Computed values

According to hybrid DFT (HSE06), tetragonal MgMn₃Se₄ [P-4m2, no. 115] has a net spin moment of 0.0 μB/atom.
At the DFT (PBE) level, hexagonal PtAg [P-6m2, no. 187] (uniaxial strain ε = +0.75% along [0001]) shows a calculated electronic band gap of 0.0 eV.
At the DFT (PBEsol) level, orthorhombic W₂CrMoO₁₂ [Imm2, no. 44] (under 4 GPa pressure) shows a maximum first-shell Mo–neighbour separation r_max of 1.876 Å and a (V − V0)/V0 of -3.236 %.
According to DFT (r2SCAN), rhombohedral Nb₃WMo₃ [R3m, no. 160] (biaxially strained by +2% in the (0001) plane) has a mean atomic volume of 18 Å³/atom.
At the DFT (PBE) level, trigonal Al₅GaP₆ [P31m, no. 157] (biaxially strained by +1.6% in the (0001) plane) shows a strain component in the direction normal to (0001) of -0.717 %.
According to DFT (r2SCAN), KO3Br [R3m] (+1.5% shear strain between [0001] and [11-20]) has an effective mass of electrons of 0.66 mₑ.
According to DFT (LDA), cubic TiAg₃ [Pm-3m, no. 221] has a ΔHf of 0.2 eV atom⁻¹.
At the DFT (PBE) level, a nanosheet of AgBP₂S₆ (biaxially strained in plane by -0.75%) (remark: without LO-TO splitting) shows a highest optical phonon frequency at Γ of 671 1/cm.
At the DFT (PBE) level, monoclinic tungsten trioxide [P2₁/c, no. 14] (uniaxial strain ∥ [100]: +2%, transverse dimensions constant) shows a strain energy per atom of 2.615 meV atom⁻¹ and a tension-positive uniaxial stress of 3.322 GPa.
According to DFT (PBE), trigonal Pt₂NiCuAl₅ [P3m1, no. 156] (under 1.5 GPa pressure) has a calculated electronic band gap of 0.0 eV.
At the DFT (PBE) level, orthorhombic Ge₂BiSb₃Se₈ [C222, no. 21] shows a mean atomic volume of 27 Å³/atom.
At the MACE-MPA-0 (machine-learned potential) level, BaSrZr2O6 [Amm2] shows a ΔHf of -3.4 eV atom⁻¹.
At the PBE+D3 level, monoclinic GeSiO₄ [C2, no. 5] (uniaxial strain ∥ [001]: -4.5%, transverse dimensions constant) shows a strain energy per atom of 7.471 meV atom⁻¹ and a tension-positive uniaxial stress of -3.741 GPa.
At the DFT (PBE) level, rhombohedral Ta₃CN₂ [R32, no. 155] shows a mean atomic volume of 11 Å³/atom.
According to DFT (PBE), Cu2Ag4GaSi [R-3m] has a mean density of states in a window of roughly ±0.2 eV centred on EF of 0.282 states/eV per atom.
According to PBE+D3(BJ), tetragonal Al₂AsBi [P-4m2, no. 115] (with the lattice vectors of Al₂AsSb) has a calculated minimum direct energy gap of 0.233 eV.
At the WC level, a nanosheet of SnReS₂Se₂ (remark: doubtful) shows a work function Φ of 5.2 eV.
At the SevenNet-l3i5 (machine-learned potential) level, Pt3PdSi4 [Pm] (+3.6% biaxial strain in the (100) plane) shows a strain energy per atom of 22.72 meV atom⁻¹ and an average in-plane normal stress (+ tensile, − compressive) of 6.325 GPa.
At the revPBE+D3(BJ) level, LaAuO2 [R-3m] (at 10 GPa) shows a mean atomic volume of 18 Å³/atom.
According to optB88-vdW, a sheet of VS2 (on the lattice of SnS2) has a work function Φ of 6.3 eV.
According to LAK, orthorhombic LiAlSn₂O₆ [Pmm2, no. 25] has an effective mass of electrons of 0.27 mₑ.
At the MACE-MPA-0 (machine-learned potential) level, rhombohedral Al₄HfTiC₅ [R3m, no. 160] shows a C44 of 103.6 GPa.
According to PET-MAD-S 1.6 (machine-learned potential), rock-salt sodium hydride has a ΔHf of -0.3 eV atom⁻¹. As measured, it has a formation enthalpy of -56.9 kJ/mol (rock salt (B1), 298 K).
According to DFT (PBE), rhombohedral PdNiSi₄ [R-3m, no. 166] has a mean density of states in a window of roughly ±0.2 eV centred on EF of 0.338 states/eV per atom, a modulus of rigidity (Hill average) of 22.86 GPa, a Hill-averaged Young's modulus of 64.87 GPa, a C11 of 174.9 GPa, a C12 of 105.2 GPa and a C13 of 116.7 GPa.